Calculated properties

Crystal, Space group, Case, Theory, Remark, Result, experiment
MoPtNi2, "I-4m2, no. 119", -, r²SCAN, -, average volume per atom 13 Å^3/atom, -
NbMo3Pd8, "C2/m, no. 12", -, AM05, -, average DOS within approximately ±0.4 eV of the Fermi level 0.627 states/eV per atom, -
CsBr, "P6_3/mmc, no. 194", -, PET-MAD-S 1.6 (machine-learned potential), -, average volume per atom 48 Å^3/atom, -
YCo2Sn, "Fm-3m, no. 225", -, MACE-MPA-0 (machine-learned potential), -, VRH shear modulus G 61.05 GPa; Hill-averaged Young's modulus 155.9 GPa; Poisson's ratio (Hill) 0.277; polycrystalline longitudinal sound velocity 4.958 km s⁻¹; aggregate shear-wave velocity VS 2.754 km s⁻¹; Debye temperature from elastic constants 356.6 K, -
AgTeS, "P1, no. 1", -, OFR2, -, effective mass of electrons 0.40 m0, -
SrAcAlO4, "I4mm, no. 107", -, PBEsol, without LO-TO splitting, highest optical phonon frequency at Γ 621 cm-1, -
Fe7Pt, "Im-3m, no. 229", -, HSE06, -, magnetic moment 2.6 μ_B/atom, -
3R-GaSe, -, under uniaxial strain of +1% in the [1-100] direction, HSE06+D3, -, c lattice constant 24.51 Å; density 4.899 g/cm3; average nearest-neighbor distance 2.455 Å; min. Ga–1NN distance 2.450 Å; maximum first-shell bond length around gallium 2.467 Å; mean transverse strain ε_trans -0.277 %, "unstrained GaSe (hexagonal, layered): density = 5.03 g/cm³; unstrained GaSe (γ, R3m): a = 3.755, c = 23.92 Å"
CsNa2LaCl6, R3, -, PET-OMat-S (machine-learned potential), -, VRH shear modulus G 6.26 GPa; Hill-averaged Young's modulus 16.25 GPa; elastic stiffness coefficient c11 22.67 GPa; elastic stiffness coefficient c12 10.32 GPa; elastic stiffness coefficient c13 8.89 GPa; elastic stiffness coefficient c33 19.96 GPa, -
Nb2C, "P-3m1, no. 164", -, PET-MAD-S 1.6 (machine-learned potential), -, average volume per atom 14 Å^3/atom, -
MgHg4STe4, "Imm2, no. 44", under uniaxial strain of -1% in the [001] direction, PBEsol+D3, -, "elastic strain energy 0.115 meV per atom; uniaxial stress (+ tensile, − compressive) -0.153 GPa", -
MnCoGa, "I4mm, no. 107", -, PBEsol, without LO-TO splitting, highest optical phonon frequency at Γ 274 cm-1, -